Calculated properties

According to r²SCAN shifted to the HSE06 gap, Na2Tl3RhF9 (P-3m1, no. 164) has a calculated onset above band gap of 0.04 eV, an onset of direct absorption at 10 per μm of 0.84 eV, a direct absorption at 589 nm of 0.94 per μm and an efficiency of an ideal solar cell 0.5 μm thick by direct absorption of 20.8 %.
At the r²SCAN+U shifted to the HSE06 gap level, Co2Fe3P6TeO24 (P1, no. 1) shows a calculated onset above band gap of 1.00 eV, an onset of direct absorption at 10 per μm of 3.02 eV, a direct absorption at 589 nm of 0.00 per μm and an efficiency of an ideal solar cell 0.5 μm thick by direct absorption of 7.7 %.
According to r²SCAN+rVV10 shifted to the HSE06 gap, MgCdTeSe (Cc, no. 9) has a calculated onset above band gap of 0.12 eV, an onset of direct absorption at 10 per μm of 3.49 eV, a direct absorption at 589 nm of 0.00 per μm and an efficiency of an ideal solar cell 0.5 μm thick by direct absorption of 13.2 %.
At the r²SCAN shifted to the HSE06 gap level, K2Li4AsP (Pmm2, no. 25) shows a calculated onset above band gap of 0.56 eV, an onset of direct absorption at 10 per μm of 2.80 eV, a direct absorption at 589 nm of 1.5 per μm and an efficiency of an ideal solar cell 0.5 μm thick by direct absorption of 20.1 %.
At the r²SCAN+rVV10 shifted to the HSE06 gap level, BaGeAs2 (C2/c, no. 15) shows a calculated onset above band gap of 0.34 eV, an onset of direct absorption at 10 per μm of 2.05 eV, a direct absorption at 589 nm of 14 per μm and an efficiency of an ideal solar cell 0.5 μm thick by direct absorption of 25.0 %.
At the r²SCAN+rVV10 shifted to the HSE06 gap level, Sr3PtP2 (Pnma, no. 62) shows a calculated onset above band gap of 0.10 eV, an onset of direct absorption at 10 per μm of 1.64 eV, a direct absorption at 589 nm of 19 per μm and an efficiency of an ideal solar cell 0.5 μm thick by direct absorption of 17.1 %.
At the r²SCAN+rVV10 shifted to the HSE06 gap level, C16H15N3O3S (P-1) shows a calculated onset above band gap of 0.13 eV, an onset of direct absorption at 10 per μm of 2.94 eV, a direct absorption at 589 nm of 0.00 per μm and an efficiency of an ideal solar cell 0.5 μm thick by direct absorption of 6.2 %.
According to r²SCAN+rVV10 shifted to the HSE06 gap, Na3PaGe2Se6 (C2/m) has a calculated onset above band gap of 0.34 eV, an onset of direct absorption at 10 per μm of 2.68 eV, a direct absorption at 589 nm of 0.054 per μm and an efficiency of an ideal solar cell 0.5 μm thick by direct absorption of 14.1 %.
According to r²SCAN+rVV10 shifted to the HSE06 gap, NaBiPaS4 (Imma, no. 74) has a calculated onset above band gap of 0.14 eV, an onset of direct absorption at 10 per μm of 4.47 eV, a direct absorption at 589 nm of 0.00 per μm and an efficiency of an ideal solar cell 0.5 μm thick by direct absorption of 14.1 %.
At the r²SCAN+U shifted to the HSE06 gap level, Sr2CoPdO6 (P-1) shows a calculated onset above band gap of 0.07 eV, an onset of direct absorption at 10 per μm of 0.86 eV, a direct absorption at 589 nm of 12 per μm and an efficiency of an ideal solar cell 0.5 μm thick by direct absorption of 24.2 %.
At the r²SCAN+rVV10 shifted to the HSE06 gap level, C11H12N4S2 (P-1, no. 2) shows a calculated onset above band gap of 0.10 eV, an onset of direct absorption at 10 per μm of 2.93 eV, a direct absorption at 589 nm of 0.00 per μm and an efficiency of an ideal solar cell 0.5 μm thick by direct absorption of 5.4 %.
According to r²SCAN+U shifted to the HSE06 gap, LiLa2MoO6 (P21/c) has a calculated onset above band gap of 0.12 eV, an onset of direct absorption at 10 per μm of 3.83 eV, a direct absorption at 589 nm of 5.5 per μm and an efficiency of an ideal solar cell 0.5 μm thick by direct absorption of 14.4 %.
According to r²SCAN shifted to the HSE06 gap, Li2AgPtCl8 (P-1, no. 2) has a calculated onset above band gap of 0.02 eV, an onset of direct absorption at 10 per μm of 1.38 eV, a direct absorption at 589 nm of 0.16 per μm and an efficiency of an ideal solar cell 0.5 μm thick by direct absorption of 27.8 %.
According to r²SCAN shifted to the HSE06 gap, Mn2ScS4 (P41, no. 76) has a calculated onset above band gap of 0.06 eV, an onset of direct absorption at 10 per μm of 1.81 eV, a direct absorption at 589 nm of 12 per μm and an efficiency of an ideal solar cell 0.5 μm thick by direct absorption of 28.9 %.
At the r²SCAN+rVV10 shifted to the HSE06 gap level, Ba3TeS2 (Immm, no. 71) shows a calculated onset above band gap of 0.24 eV, an onset of direct absorption at 10 per μm of 3.16 eV, a direct absorption at 589 nm of 0.00 per μm and an efficiency of an ideal solar cell 0.5 μm thick by direct absorption of 7.4 %.
At the r²SCAN shifted to the HSE06 gap + SOC level, defect chalcopyrite CdAl2Te4 shows a calculated onset above band gap of 0.10 eV, an onset of direct absorption at 10 per μm of 3.16 eV, a direct absorption at 589 nm of 0.00 per μm and an efficiency of an ideal solar cell 0.5 μm thick by direct absorption of 13.3 %.
According to r²SCAN+U shifted to the HSE06 gap, Li3V2O4F2 (P21/m, no. 11) has a calculated onset above band gap of 0.00 eV, an onset of direct absorption at 10 per μm of 2.11 eV and an efficiency of an ideal solar cell 0.5 μm thick by direct absorption of 26.5 %.
At the r²SCAN+rVV10 shifted to the HSE06 gap level, K2BaGeSe4 (I-42m, no. 121) shows a calculated onset above band gap of 0.47 eV, an onset of direct absorption at 10 per μm of 3.50 eV, a direct absorption at 589 nm of 0.00 per μm and an efficiency of an ideal solar cell 0.5 μm thick by direct absorption of 2.8 %.
At the r²SCAN+rVV10 shifted to the HSE06 gap level, YMnInSe3 (Cmcm, no. 63) shows a calculated onset above band gap of 0.19 eV, an onset of direct absorption at 10 per μm of 2.66 eV, a direct absorption at 589 nm of 0.34 per μm and an efficiency of an ideal solar cell 0.5 μm thick by direct absorption of 17.9 %.
According to r²SCAN+rVV10 shifted to the HSE06 gap, Tl5Se2Cl (P4/ncc, no. 130) has a calculated onset above band gap of 0.33 eV, an onset of direct absorption at 10 per μm of 2.02 eV, a direct absorption at 589 nm of 12 per μm and an efficiency of an ideal solar cell 0.5 μm thick by direct absorption of 16.1 %.
According to r²SCAN shifted to the HSE06 gap, ErPaV2O8 (I-4, no. 82) (remark: 4f levels left out) has a calculated onset above band gap of 0.16 eV, an onset of direct absorption at 10 per μm of 2.43 eV, a direct absorption at 589 nm of 0.00 per μm and an efficiency of an ideal solar cell 0.5 μm thick by direct absorption of 13.9 %.
At the r²SCAN shifted to the HSE06 gap level, FeSbS (P21/c) shows a calculated onset above band gap of 0.43 eV, an onset of direct absorption at 10 per μm of 1.86 eV, a direct absorption at 589 nm of 20 per μm and an efficiency of an ideal solar cell 0.5 μm thick by direct absorption of 20.1 %.
At the r²SCAN+U shifted to the HSE06 gap level, Zn2NiSbO6 (P21/m, no. 11) shows a calculated onset above band gap of 0.22 eV, an onset of direct absorption at 10 per μm of 1.95 eV, a direct absorption at 589 nm of 20 per μm and an efficiency of an ideal solar cell 0.5 μm thick by direct absorption of 25.1 %.
According to r²SCAN+rVV10 shifted to the HSE06 gap, Tl2PbTcCl8 (P-1) has a calculated onset above band gap of 0.02 eV, an onset of direct absorption at 10 per μm of 2.56 eV, a direct absorption at 589 nm of 0.00 per μm and an efficiency of an ideal solar cell 0.5 μm thick by direct absorption of 15.7 %.
At the r²SCAN+rVV10 shifted to the HSE06 gap level, Cs2TiP2 (Ibam, no. 72) shows a calculated onset above band gap of 0.00 eV, an onset of direct absorption at 10 per μm of 1.28 eV, a direct absorption at 589 nm of 8.9 per μm and an efficiency of an ideal solar cell 0.5 μm thick by direct absorption of 31.2 %.
According to r²SCAN shifted to the HSE06 gap, Ba3CuSb2O9 (Cmc21, no. 36) has a calculated onset above band gap of 0.24 eV, an onset of direct absorption at 10 per μm of 3.27 eV, a direct absorption at 589 nm of 0.00 per μm and an efficiency of an ideal solar cell 0.5 μm thick by direct absorption of 13.7 %.
At the r²SCAN+rVV10 shifted to the HSE06 gap level, C13H8Cl2N6O2 (P-1, no. 2) shows a calculated onset above band gap of 0.03 eV, an onset of direct absorption at 10 per μm of 2.71 eV, a direct absorption at 589 nm of 0.00 per μm and an efficiency of an ideal solar cell 0.5 μm thick by direct absorption of 7.5 %.
At the r²SCAN shifted to the HSE06 gap + SOC level, Zn2GeTe4 (I-42m, no. 121) shows a calculated onset above band gap of 0.52 eV, an onset of direct absorption at 10 per μm of 1.87 eV, a direct absorption at 589 nm of 20 per μm and an efficiency of an ideal solar cell 0.5 μm thick by direct absorption of 17.6 %.
At the r²SCAN+U shifted to the HSE06 gap level, Zn2CrTa2O8 (C2/c, no. 15) shows a calculated onset above band gap of 0.04 eV, an onset of direct absorption at 10 per μm of 2.80 eV, a direct absorption at 589 nm of 0.00 per μm and an efficiency of an ideal solar cell 0.5 μm thick by direct absorption of 14.8 %.
According to r²SCAN shifted to the HSE06 gap, TlAg3Cl2F6 (C2/m) has a calculated onset above band gap of 0.09 eV, an onset of direct absorption at 10 per μm of 0.78 eV, a direct absorption at 589 nm of 22 per μm and an efficiency of an ideal solar cell 0.5 μm thick by direct absorption of 20.6 %.
At the r²SCAN+U+rVV10 shifted to the HSE06 gap level, RbBa2MnCl8 (P-1, no. 2) shows a calculated onset above band gap of 0.08 eV, an onset of direct absorption at 10 per μm of 2.49 eV, a direct absorption at 589 nm of 3.1 per μm and an efficiency of an ideal solar cell 0.5 μm thick by direct absorption of 22.1 %.
At the r²SCAN shifted to the HSE06 gap + SOC level, BaAgPoF (P4/nmm, no. 129) shows a calculated onset above band gap of 0.09 eV, an onset of direct absorption at 10 per μm of 2.42 eV, a direct absorption at 589 nm of 6.1 per μm and an efficiency of an ideal solar cell 0.5 μm thick by direct absorption of 28.9 %.